Calculated properties

compound  symmetry  system  theory  remark  result
amorphous InGaO_x (In/Ga = 1/5)  -  O atom (of a hydroxyl; neighbours Ga at 1.88 Å (which has 3 O), Ga at 1.90 Å (4 O); H at 1.013 Å; 1.01 Å from the defect) at an O vacancy holding two H (charge +2; as one H on metal and a hydroxyl; the missing O was bonded to 1 In and 2 Ga; nearest metals Ga at 1.8 Å, Ga at 1.9 Å, In at 2.5 Å, Ga at 3.2 Å and Ga at 3.6 Å)  r²SCAN  such values missed their lab check; a learned potential made the glass  C_Q (e²qQ/h) of ¹⁷O 6.38 MHz; EFG asymmetry parameter η 0.31
HF-modified AlN(0001) (8.0 HF adsorbed per nm², top Al initially 75% OH-capped and 25% H<sub>2</sub>O-capped)  -  in-plane supercell area: 1.00 nm2  r2SCAN+rVV10  a rebuilt layer, which a real surface needn't reach; the polar slab has an unscreened field; the starting surface has a lower form  mean net atomic charge (Bader) of added F with 1 Al neighbours -0.88 e; average F–Al distance for added F with 1 bonded Al neighbours 1.721 angstrom
OH-terminated α-cristobalite SiO<sub>2</sub>(101) with 4.9 OH nm⁻² as single silanols  -  reaction O-H* + BF3 → O-BF2* + HF (first ligand exchange), computational cell spanning 1.63 nm^2  RPBE//r2SCAN+rVV10  not checked against measurements  adsorption energy E<sub>ads</sub> of the reactant (negative = exothermic) -0.10 eV; ΔE<sub>rxn</sub> (separated reactants → separated products) 0.22 eV; energy of reaction with all products still adsorbed, relative to the isolated reactants -0.10 eV; energy cost of releasing the product molecule from the surface into the gas phase 0.32 eV
Si<sub>2</sub>CN<sub>4</sub>  #41  B interstitial, at Δμ(B) = -2.75 eV vs. the element  r2SCAN with HSE06 band edges  a lower state may be missing; the host itself is unstable; the chemical potentials are unsure; not checked against measurements  formation energy at the VBM for charge state +1 2.25 eV
rutile (TiO<sub>2</sub>)  -  Pd-for-Ti substitution, charge +1, spin 1/2, about C1 symmetry, nucleus: O with 1 Pd at 1.94 Å and 2 Ti at 2.16 to 2.19 Å, with the most spin  PBEsol on HSE06 geometries  a lower, rearranged state exists  Fermi contact hyperfine coupling a<sub>iso</sub> of ¹⁷O -15.9 MHz; anisotropic part b of the ¹⁷O hyperfine interaction (A∥ = a<sub>iso</sub> + 2b) -64.6 MHz; quadrupolar coupling constant χ of oxygen-17 -1.66 MHz; local spin population from Voronoi analysis 0.441 electrons
uncovered In<sub>0.5</sub>Ga<sub>0.5</sub>As (110) crystal face  -  etch step *AsH + HF(g) → F (on 1 Ga) + *AsH-H (HF splitting its H-F bond; once the site has reacted with 1 HF), lateral cell size: 1.46 nm²  transition-state theory on r2SCAN+rVV10  not checked against measurements; a lower path may exist; the alloy is an ordered stand-in  log₁₀ of the barrier-crossing rate (s⁻¹ per free site) from the gas phase at 250 °C and 1 Torr 0.4; log₁₀ of the barrier-crossing rate (s⁻¹ per free site) from the gas phase at 600 °C and 1 Torr 2.0; log10 of the rate constant in s⁻¹ for passage from the adsorbed state through the TS at 25 °C -10.4; log10 of the rate constant in s⁻¹ for passage from the adsorbed state through the TS at 250 °C 0.5; log10 of the rate constant in s⁻¹ for passage from the adsorbed state through the TS at 600 °C 6.3
amorphous InZnO_x (In/Zn = 5/1)  -  In atom (bonded to 5 O; 3.74 Å from the defect) at interstitial H (charge -1; as a hydroxyl; nearest metals Zn at 2.5 Å, In at 2.7 Å, In at 2.9 Å, In at 2.9 Å and In at 3.1 Å)  LAK on r2SCAN geometries  such values missed their lab check, which had only other elements; a learned potential made the glass; it may ionize in a larger cell; metals trap two of the electrons, and in HSE06 such forms are almost never as stable as charge +1; includes a lasting rearrangement of the glass  indium-115 quadrupolar coupling C_Q 230 MHz
gaseous Y(NH2)(NEtMe)2  -  name: amidobis(ethylmethylamido)yttrium  ωB97X-D3(BJ)  -  charge on the Y atom from Hirshfeld population analysis (HPA) 0.78 e; net charge on the amido ligand from Hirshfeld population analysis -0.32 e; Hirshfeld charge on each ethylmethylamido ligand -0.23 e
aqueous-phase reaction of OH⁻ and N(CH<sub>3</sub>)<sub>4</sub>⁺ with the silicon cluster model SiH(OH)<sub>2</sub>-SiH<sub>3</sub> that breaks the Si–Si bond  -  associative route in 1 M pre-associated etchant with 3 extra explicit solvent waters  ωB97M-V/SMD//B3LYP-D4  this method missed its lab check; the change with temperature is unreliable; rough, as its top isn't a saddle  Gibbs free energy barrier at 80 °C (largest rise from the reactants or any preceding minimum) 50.7 kJ mol⁻¹; log10 k (Eyring, per bond, k in s⁻¹, 80 °C, 1 M preassociated etchant) 5.4
CH<sub>3</sub>CH<sub>2</sub>I* → C<sub>2</sub>H<sub>5</sub>* + I* step on the (111) facet of Ir precovered with 1.9 hfac per nm²  -  1.61 nm² cell, hfac: hexafluoroacetylacetonate  harmonic transition-state theory on RPBE//rev-vdW-DF2  further bonds break past the saddle; the reactant is unbound in this method, so this means little  lg(k<sub>fwd</sub>/s⁻¹) at 200 °C 11.6; lg(k<sub>fwd</sub>/s⁻¹) at 300 °C 11.7; lg(k<sub>fwd</sub>/s⁻¹) at 400 °C 11.9
the reaction Pt(CH3)(CO)2* → Pt(CH3)(CO)* + CO* on Pt(111)  -  -  rev-vdW-DF2  this method missed its lab check; a ligand is bound by another atom than usual  activation energy (E<sub>a</sub>) relative to the adsorbed reactant state 0.12 eV
amorphous In-Ga-Zn oxide (In:Ga:Zn = 3:2:1)  -  O atom (bonded to 2 In, 1 Ga and 1 Zn; 3.95 Å from the defect) at an O vacancy holding one H (charge -1; as H on metal; the missing O was bonded to 2 In and 1 Ga; nearest metals In at 1.9 Å, In at 2.1 Å, Ga at 2.4 Å, Ga at 3.3 Å and Ga at 3.4 Å)  r²SCAN  not checked against measurements; a learned potential made the glass; it may ionize in a larger cell; metals trap two of the electrons, and in HSE06 such forms are almost never as stable as charge +1; without the cell's charged background, about 0.2 eV higher per unit of positive charge; with the core hole its sign may differ  O 1s binding energy shift in the initial-state approximation, relative to the O mean in the pristine film 0.28 eV; initial-state ΔBE(O 1s) vs. the same atom without the defect -0.04 eV
ordered Hf<sub>0.5</sub>Zr<sub>0.5</sub>O<sub>2</sub>  #7  H-W pair (H<sub>i</sub>–W<sub>Hf</sub>), spin state with total moment 2 μB for defect charge +1 and 1 μB for defect charge 0, metastable form of the defect at charge 0  HSE06 + one-dimensional multiphonon theory  near or past the s-wave limit, so it only shows fast capture; such values missed their lab check badly, and real capture can be far faster  direct MPE electron capture cross section at 300 K (initial charge +1) 1.3e-13 cm²; direct MPE electron capture cross section at 150 K (initial charge +1) 2.8e-13 cm²; direct MPE electron capture cross section at 450 K (initial charge +1) 7.5e-14 cm²; nonradiative electron capture coefficient at 300 K, direct multiphonon emission, for a center initially in charge state +1 1.1e-06 cm³/s; E<sub>σ</sub> for electron capture near 300 K, initial charge state q = +1 -0.03 eV
HfO2  Pca21  La on Hf's site next to La on Hf's site, charge -1, spin 1/2, about C1 symmetry, nucleus: Hf with 7 O at 1.99 to 2.23 Å, 2.2 Å from the atom with the most spin  PBEsol on HSE06 geometries  this charge is never the stable one; the defect's images may have set the spin's place; the electron may be partly the host's own  local spin population from Voronoi analysis -0.010 electrons
a regular Si-Si bond near the interface of SiO2 on relaxed Si0.25Ge0.75(001)  -  0.7 Å into the Si0.25Ge0.75 from interface 2, total charge 0, reaction: Si-Si + H2O → Si-OH + H-Si  HSE06 + transition-state theory with a kT/h prefactor  one path at one site in one model; the bonds that change differ from those named; the reactants have a lower arrangement; not checked against measurements  decadic logarithm of the forward rate constant in 1/s, corrected for zero-point energy, at 125 °C -8.8; decadic logarithm of the forward rate constant in 1/s, corrected for zero-point energy, at 400 °C 0.3
amorphous InGaO_x (In/Ga = 1/2)  -  In atom (with a share of the trapped electrons; neighbours O at 2.17, 2.29, 2.31 and 2.34 Å; nearest metal Ga at 2.60 Å; 3.25 Å from the defect) at interstitial H (charge -1; as a hydroxyl; nearest metals Ga at 2.4 Å, Ga at 2.5 Å, Ga at 2.6 Å, Ga at 2.6 Å and In at 2.8 Å)  r²SCAN  such values missed their lab check, which had only other elements; a learned potential made the glass; metals trap two of the electrons, and in HSE06 such forms are almost never as stable as charge +1; includes a lasting rearrangement of the glass  indium-115 quadrupolar coupling C_Q -321 MHz; EFG asymmetry parameter η 0.84
dimerized diamond(100)-(2×1) surface with a full monolayer of H, one per dimer atom  -  etch step (*C)2(*CH)CH + F(g) → (*C)2(*CH)C• + HF(g) (F• taking H), in-plane supercell area: 1.01 nm2  r2SCAN+rVV10  not checked against measurements  ΔE<sub>rxn</sub> (separated reactants → separated products) -1.43 eV
amorphous oxide with a metal composition of In:Ga:Zn = 5:1:6  -  O atom (bonded to 1 In and 3 Zn; 3.67 Å from the defect) (the lower in coupling of 2 such) at interstitial H (charge +1; as a hydroxyl; nearest metals Zn at 2.2 Å, In at 2.5 Å, Zn at 2.5 Å, In at 2.5 Å and In at 2.6 Å)  LAK on r2SCAN geometries  such values missed their lab check; a learned potential made the glass  C_Q (e²qQ/h) of ¹⁷O -2.04 MHz
first intermediate of Hf-O bond cleavage in the HfO<sub>2</sub> cluster model Hf(OH)F<sub>2</sub>-OHf(OH)<sub>3</sub> by HF in the presence of H<sub>3</sub>O⁺ in aqueous solution  -  3 further explicit waters, etchant at 1 mol/L, its parts already together, a path on which the metal first binds the new group; at this point: with the bond whole and a new group other than water on the metal  ωB97M-V/SMD//B3LYP-D4  -  WBI of the Hf–O bond to the leaving group 0.92; IAO-derived charge of the hafnium center 1.82 e; IAO charge q(O) of the leaving atom -0.81 e
gaseous TiCpCl2  -  name: dichloro(cyclopentadienyl)titanium  binary-encounter-Bethe (BEB) theory on G0W0 levels//ωB97X-D3(BJ)  not checked against measurements  total electron ionization cross section at 10 eV 0.127 Å²; total electron ionization cross section at 12 eV 0.955 Å²; total electron ionization cross section at 15 eV 3.78 Å²; total electron ionization cross section at 20 eV 8.77 Å²; total electron ionization cross section at 30 eV 15.7 Å²; total electron ionization cross section at 50 eV 21.0 Å²
polar orthorhombic (Pca2_1) Hf<sub>0.5</sub>Zr<sub>0.5</sub>O<sub>2</sub>, La on 6.25% of cation sites, Ce on 3.12% of cation sites, compensating O vacancies on 1.56% of O sites  -  mechanically free, single SQS configuration Zr<sub>15</sub>Hf<sub>14</sub>La<sub>2</sub>CeO<sub>63</sub>, uniform polarization flip, spacer layers turn polar and polar layers turn into spacers  HSE06 on r2SCAN+rVV10 geometries  -  calculated band gap (at the transition state) 4.11 eV
CuAl2  I4/mcm  randomly placed Sn atoms on Al sites, 6.2 per 100 lattice sites, or 9% of the Al sites, atoms at rest, averaged over directions  PBEsol + Kubo-Greenwood  may be somewhat high, as the method gives the perfect crystal a resistivity too  residual (zero-temperature) resistivity 3.5 micro-ohm cm; ρ<sub>res</sub>/c (c = defect concentration) 0.57 μΩ cm per % of sites
gas-phase protolysis Ru(CH2CHCH2)2(cod) + HCOOH → Ru(CH2CHCH2)(HCOO)(cod) + CH3CHCH2  -  cod: 1,5-cyclooctadiene  ωB97M-V//ωB97X-D3(BJ)  this method missed its lab check on transition metals' reaction enthalpies  Δ<sub>r</sub>H(298 K) -30.2 kJ mol⁻¹; Gibbs free energy of the products relative to the reactants at 100 °C and 1 bar -40.8 kJ mol⁻¹; Gibbs free energy of the products relative to the reactants at 200 °C and 1 bar -43.4 kJ mol⁻¹; Gibbs free energy of the products relative to the reactants at 300 °C and 1 bar -45.9 kJ mol⁻¹; Gibbs free energy of the products relative to the reactants at 400 °C and 1 bar -48.4 kJ mol⁻¹
ZnF<sub>2</sub> (110) with one ZnF<sub>2</sub> unit added  -  reaction Zn* + 2 F* + H(Me2amd)(g) → ZnF(Me2amd)(g) + HF(g) (Me2amd = N,N'-dimethylacetamidinate) at the added Zn atom (originally bonded to 5 F), in-plane supercell area: 1.65 nm2  r2SCAN+rVV10  this method missed its lab check on which materials etch  overall reaction energy, normalised to the number of atoms removed 2.42 eV
CH<sub>3</sub>C(C)C(C)CH<sub>2</sub> adsorbed on the Al/Ru termination of RuAl(110)  -  -  rev-vdW-DF2  -  minimum bond length from adsorbed-species carbon to surface ruthenium 1.90 angstrom; minimum bond length from adsorbed-species carbon to surface aluminum 2.18 angstrom; d<sub>max</sub>(C-C) within the adsorbate 1.53 angstrom
BCl<sub>3</sub> on a c(2×2)-Cl/Cu(100) surface with half a monolayer of Cl in the fourfold hollows  -  0.99 intact molecules per nm²  r2SCAN+rVV10  -  nearest nonbonded approach of adsorbate B to surface Cl 3.22 angstrom; largest change in B-Cl bond length on adsorption 0.003 angstrom
bare GaN(10-10) surface with no adsorbates  -  band of the umbrella of CH3 bonded to N (the lower in wavenumber of 2 such; one mode per cell) at the reacting site after the step SiMe3(NMe2) → SiMe3* + NMe2*, slab model with a cell area of 1.0 nm²  PBEsol  the product may have lower forms  harmonic vibrational wavenumber ν̃ 1341 1/cm
one Si dopant atom occupying a lattice site in the surface plane of FM Ni(100)  -  -  BEEF-vdW on rescaled rev-vdW-DF2 geometries  the same calculation in rev-vdW-DF2 missed its lab check on pure metals  substitution energy ΔE<sub>sub</sub> (Si source: solid Si, Ni sink: bulk ferromagnetic Ni) -1.62 eV; E<sub>seg</sub> (vs. equivalent site 5.2 Å deep, negative when this site is preferred) -0.10 eV
gas-phase dissociative ionization e⁻ + GaCl3(NCMe) → GaCl2(NCMe) + Cl⁺ + 2 e⁻  -  NCMe: acetonitrile  CCSD(T)//ωB97X-D3(BJ)  not checked against measurements  thermodynamic energy threshold E<sub>thr</sub> at 0 K 17.39 eV
bare wurtzite ZnO(10-10)  -  surface Zn atom (bonded to 3 O, and to C of the adsorbate; 0.3 Å above the adsorbate-free surface's top heavy atom) beside the adsorbed product of the step AlMe2(OiPr) → AlMe(OiPr)* + Me*, coverage 0.75 per nm²  r2SCAN on r2SCAN+rVV10 geometries  the product may have lower forms  Zn Bader charge (ground state) 1.07 e; Bader atomic charge q(Zn) in the core-hole final state, hole charge counted 1.65 e
zinc blende GaP  -  vanadium-for-Ga substitution, μ<sub>tot</sub>(q = 0) = 2 μB, μ<sub>tot</sub>(q = -1) = 3 μB  r²SCAN  such barriers missed their lab check, and real ones can be far lower  electron capture barrier from Marcus theory (initial charge state 0) 0.08 eV; Marcus-theory energy barrier to hole capture, initial charge -1 2.42 eV
cubic InP  #216  Sn-O pair (Sn<sub>In</sub>–O<sub>P</sub>), lowest-energy configuration for each charge state  DD-r2SCAN  the pair may not be bound  minimum principal component of the elastic dipole tensor, charge state +2, Fermi level at the valence band maximum (positive for expansion) -6.1 eV; middle of the three eigenvalues of the elastic dipole P, charge state q = +2, Fermi level pinned at the VBM, P > 0 for expansion -5.8 eV; largest principal elastic dipole component, q = +2, Fermi level referenced to and set at the VBM (positive sign for lattice dilation) 1.6 eV